## HfPdAg (I4mm, no. 107)
DFT-r2SCAN results
rigidity modulus: 58.5 GPa
elastic modulus (E): 156 GPa
Poisson ratio (ν): 0.33
crystal density: 12.4 g cm⁻³
B: 153 GPa
universal elastic anisotropy index: 1.7

## Ag2FeGeS4 (I-42m, no. 121)
DFT-r2SCAN results
rigidity modulus: 19.8 GPa
elastic modulus (E): 53.9 GPa
Poisson ratio (ν): 0.36
crystal density: 4.59 g cm⁻³
B: 65.0 GPa
universal elastic anisotropy index: 0.87

## C2H10GaN (C2/c, no. 15)
r2SCAN+rVV10 results
rigidity modulus: 4.8 GPa
elastic modulus (E): 12.0 GPa
Poisson ratio (ν): 0.26
crystal density: 1.56 g cm⁻³
B: 8.3 GPa
universal elastic anisotropy index: 0.59

## CuMnIn4Se8 (R3m, no. 160)
r2SCAN+rVV10 results
rigidity modulus: 18.8 GPa
elastic modulus (E): 51.6 GPa
Poisson ratio (ν): 0.37
crystal density: 5.89 g cm⁻³
B: 66.0 GPa
universal elastic anisotropy index: 2.9

## Co2AsTe2 (P63/mmc)
r2SCAN+rVV10 results
rigidity modulus: 30.0 GPa
elastic modulus (E): 76.8 GPa
Poisson ratio (ν): 0.28
crystal density: 7.85 g cm⁻³
B: 43.5 GPa
universal elastic anisotropy index: 1.7

## Rh3In2Sn2 (R-3m)
DFT-r2SCAN results
rigidity modulus: 51.7 GPa
elastic modulus (E): 138 GPa
Poisson ratio (ν): 0.33
crystal density: 9.99 g cm⁻³
B: 135 GPa
universal elastic anisotropy index: 0.21

## RbH2PO2 (Pnma)
DFT-r2SCAN results
rigidity modulus: 5.7 GPa
elastic modulus (E): 15.2 GPa
Poisson ratio (ν): 0.34
crystal density: 2.61 g cm⁻³
B: 14.1 GPa
universal elastic anisotropy index: 1.1

## krauskopfite (BaSi2O4(OH)2·2H2O)
DFT-r2SCAN results
rigidity modulus: 24.8 GPa
elastic modulus (E): 63.1 GPa
Poisson ratio (ν): 0.27
crystal density: 3.11 g cm⁻³
B: 43.3 GPa
universal elastic anisotropy index: 0.75
experimental value: density = 3.14 g/cm³ (krauskopfite)

## Ba2GeTe2S2 (P21/m)
r2SCAN+rVV10 results
rigidity modulus: 16.2 GPa
elastic modulus (E): 41.6 GPa
Poisson ratio (ν): 0.28
crystal density: 4.97 g cm⁻³
B: 31.7 GPa
universal elastic anisotropy index: 1.2

## Ca3IrC4 (C2/m, no. 12)
DFT-r2SCAN results
rigidity modulus: 31.6 GPa
elastic modulus (E): 83.0 GPa
Poisson ratio (ν): 0.31
crystal density: 4.64 g cm⁻³
B: 72.2 GPa
universal elastic anisotropy index: 3.0

## Er2Co(SO4)2(TeO3)2 (P-1)
r2SCAN+U results
rigidity modulus: 32.5 GPa
elastic modulus (E): 80.5 GPa
Poisson ratio (ν): 0.24
crystal density: 5.54 g cm⁻³
B: 47.2 GPa
universal elastic anisotropy index: 1.4

## Eu5Pt2 (C2/c, no. 15)
DFT-r2SCAN results
rigidity modulus: 15.4 GPa
elastic modulus (E): 40.4 GPa
Poisson ratio (ν): 0.31
crystal density: 8.83 g cm⁻³
B: 35.2 GPa
universal elastic anisotropy index: 0.60